First-principles data

| Formula | Case | Theory | Zirconium–chlorine distance for the bond that the reaction cleaves [Å] | Mayer bond index of the Zr-Cl bond that the reaction cleaves | Hydrogen–nitrogen distance for the bond that the reaction cleaves [Å] | Mayer bond index of the H-N bond that the reaction cleaves | Zr-N bond distance (bond that forms during the reaction) [Å] | Mayer bond order of the Zr–N bond formed in the reaction |
|---|---|---|---|---|---|---|---|---|
| the reactant complex of the gas-phase protolysis ZrCl4 + (CH3)3CNH2 → Zr((CH3)3CNH)Cl3 + HCl | singlet | ωB97X-D3(BJ) | 2.36 | 1.01 | 1.02 | 0.95 | 2.44 | 0.35 |